{"compound": "NaCoRhF6", "space_group": "P312", "method": "GGA-PBEsol", "magnetic moment per atom [μB/atom]": 0.3}
{"compound": "MoSn3Te8 (molybdenum tin telluride)", "space_group": "P3m1", "method": "rev-vdW-DF2", "remark": "doubtful", "magnetic moment per atom [μB/atom]": 0.2}
{"compound": "FeBr3 (iron bromide)", "space_group": "R-3", "method": "r2SCAN+rVV10", "remark": "not the ground state", "magnetic moment per atom [μB/atom]": 1.2}
{"compound": "Sr2LaFe3O9 (strontium lanthanum iron oxide)", "space_group": "P-3m1", "system": "+1% equibiaxial strain in (0001), other strain components zero", "method": "HSE06", "magnetic moment per atom [μB/atom]": 0.9}
{"compound": "Sr2MnF6 (strontium manganese fluoride)", "space_group": "Cmce", "system": "at the lattice parameters of Sr2CuF6", "method": "HSE06", "magnetic moment per atom [μB/atom]": 0.6}
{"compound": "C8H20AsLiO4", "space_group": "C2/c", "system": "P = 6 GPa", "method": "HSE06+D3(BJ)", "magnetic moment per atom [μB/atom]": 0.1}
{"compound": "MnGeSe4", "space_group": "C2/m", "system": "on the lattice of MnGeS4", "method": "MS0", "magnetic moment per atom [μB/atom]": 0.5}
{"compound": "intermetallic MnFeCo3Ni3", "space_group": "Cccm", "system": "+2% equibiaxial strain in (001)", "method": "GGA-PBEsol", "magnetic moment per atom [μB/atom]": 1.4}
{"compound": "SmSF", "space_group": "P4/nmm", "system": "P = 16 GPa", "method": "HSEsol", "magnetic moment per atom [μB/atom]": 1.7}
{"compound": "FeNi7B4 (iron nickel boride)", "space_group": "Cmm2", "system": "[001], [010] shear strain component = +3%", "method": "OFR2", "magnetic moment per atom [μB/atom]": 0.2}
{"compound": "CaMnRuSi2", "space_group": "I-4m2", "system": "spins up-up-down", "method": "LDA", "magnetic moment per atom [μB/atom]": 0.2}
{"compound": "intermetallic ScPt2Co", "space_group": "P4/mmm", "method": "vdW-DF2", "magnetic moment per atom [μB/atom]": 0.4}